Simulation summary

According to r2SCAN+rVV10, P63/mmc Dy(10-10) on Fm-3m CaS(100) has a shortest distance across of 2.76 Å and an interface dipole of 1.30 eV.
According to r2SCAN+rVV10, Ba$_2$In$_2$O$_5$(100) (Ima2) covered by MgPd(110) (Pm$\bar{3}$m) has a shortest distance across of 1.85 Å and an interface dipole of -0.159 eV.
According to r2SCAN+rVV10, K$_2$PdCl$_6$(100) (Fm$\bar{3}$m) covered by YSb(100) (Fm$\bar{3}$m) has a shortest distance across of 2.62 Å and an interface dipole of -0.971 eV.
At the r2SCAN+rVV10 level, NaScO$_2$(10$\bar{1}$4) (R$\bar{3}$m) covered by Mn$_2$Au(001) (I4/mmm) shows a shortest distance across of 2.02 Å and an interface dipole of 2.62 eV.
At the r2SCAN+rVV10 level, Pbcn W2C(111) on Pnma Sr3SiO(010) shows a shortest distance across of 1.89 Å and an interface dipole of 1.85 eV.
At the r2SCAN+rVV10 level, As$_2$Se$_3$(010) (P2$_1$/c) covered by V(110) (Im$\bar{3}$m) shows a shortest distance across of 2.39 Å and an interface dipole of -0.513 eV.
At the r2SCAN+rVV10 level, Fm-3m Al(100) on Pm-3m KMgF3(100) shows a shortest distance across of 2.97 Å and an interface dipole of 0.456 eV.
According to r2SCAN+rVV10, CuInS$_2$(101) (I$\bar{4}$2d) covered by Si(111) (Fd$\bar{3}$m), fit 3 has a shortest distance across of 2.19 Å.
At the r2SCAN+rVV10 level, C(100) (Fd$\bar{3}$m) covered by SrNb$_4$O$_6$(001) (P4/mmm) shows a shortest distance across of 2.06 Å.
At the r2SCAN+rVV10 level, LaSeF(10$\bar{1}$2) (P6$_3$/mmc) covered by Cu(111) (Fm$\bar{3}$m), fit 2 shows a shortest distance across of 2.30 Å and an interface dipole of 1.74 eV.
According to r2SCAN+rVV10, P63/mmc C(0001) on R-3m Ba3As2O8(0001) has a shortest distance across of 3.23 Å and an interface dipole of 0.0682 eV.
At the r2SCAN+rVV10 level, I4/m Ti4O5(100) on I-4 BPO4(100) shows a shortest distance across of 2.12 Å and an interface dipole of -3.34 eV.
At the r2SCAN+rVV10 level, WS$_2$(0001) (P6$_3$/mmc) covered by TaSe$_3$(001) (P2$_1$/m) shows a shortest distance across of 3.18 Å and an interface dipole of 0.353 eV.
At the r2SCAN+rVV10 level, Bi$_2$TeO$_6$(111) (Cmce) covered by Au(111) (Fm$\bar{3}$m) shows a shortest distance across of 2.26 Å and an interface dipole of 0.500 eV.
At the r2SCAN+rVV10 level, Si(110) (Fd$\bar{3}$m) covered by Ni$_2$B(101) (I4/mcm) shows a shortest distance across of 2.04 Å and an interface dipole of 0.0159 eV.
At the r2SCAN+rVV10 level, Ba$_2$HfS$_4$(001) (I4/mmm) covered by NbN(100) (Fm$\bar{3}$m) shows a shortest distance across of 2.78 Å and an interface dipole of -0.0933 eV.